Computed values

## Bi1 In4 in P3̄m1
HSE06 results
remark: doubtful: it includes the strain energy of another functional's geometry
formation enthalpy: 0.0 eV/atom